First-principles data

[ωB97M-V//ωB97X-D3(BJ)] gaseous Cu(OEt), name: ethoxocopper: proportion of Cu 4s character in the extra electron's orbital in the optimised anion structure = 70 %, proportion of O 2p character in the extra electron's orbital in the optimised anion structure = 8 %, proportion of Cu 3d character in the extra electron's orbital in the optimised anion structure = 5 %, portion of the geometry-optimised anion's extra-electron orbital falling outside the shells occupied in the free atoms = 15 %, root-mean-square (RMS) radius of the orbital occupied by the extra electron in the geometry-optimized anion = 2.2 Å
[ωB97M-V//ωB97X-D3(BJ)] gaseous [CuF]2, name: copper monofluoride dimer: proportion of Cu 4s character in the extra electron's orbital in the optimised anion structure = 81 %, proportion of Cu 3d character in the extra electron's orbital in the optimised anion structure = 6 %, proportion of F 2p character in the extra electron's orbital in the optimised anion structure = 4 %, portion of the geometry-optimised anion's extra-electron orbital falling outside the shells occupied in the free atoms = 7 %, root-mean-square (RMS) radius of the orbital occupied by the extra electron in the geometry-optimized anion = 2.0 Å
[ωB97M-V//ωB97X-D3(BJ)] gaseous CuCl(NMe3), name: chloro(trimethylamine)copper (remark: the ion is at best metastable): proportion of Cu 4s character in the extra electron's orbital in the optimised anion structure = 69 %, proportion of Cl 3p character in the extra electron's orbital in the optimised anion structure = 5 %, portion of the geometry-optimised anion's extra-electron orbital falling outside the shells occupied in the free atoms = 17 %, root-mean-square (RMS) radius of the orbital occupied by the extra electron in the geometry-optimized anion = 2.6 Å
[ωB97M-V//ωB97X-D3(BJ)] gaseous Cu(acac), name: (acetylacetonato)copper: proportion of Cu 4s character in the extra electron's orbital in the optimised anion structure = 77 %, portion of the geometry-optimised anion's extra-electron orbital falling outside the shells occupied in the free atoms = 15 %, root-mean-square (RMS) radius of the orbital occupied by the extra electron in the geometry-optimized anion = 2.4 Å